First-principles data

1. polar orthorhombic (Pca21) Hf0.5Zr0.5O2 with S on 3.12% of the anion sites, stress-free, one quasi-random Hf16Zr16O62S2 cell: r2SCAN+rVV10 volume per cation 34.01 Å3, avg. polar displacement of anions vs. ideal fluorite lattice sites 0.327 angstrom
2. monoclinic Ga2O3, Cu-for-Ga substitution, charge -1, spin 1/2, on the Ga site with 6 O at a mean 2.00 Å, about C1 symmetry, nucleus: O with 2 Ga at 1.80 to 1.89 Å and 1 Cu at 2.05 Å, 2.05 Å from the atom with the most spin: PBEsol on HSE06 geometries ¹⁷O hyperfine coupling (Axx + Ayy + Azz)/3 -17.6 MHz, ¹⁷O axial hyperfine parameter b with A∥ = a + 2b -8.97 MHz, N↑ − N↓ in the atom's Voronoi cell 0.052 electrons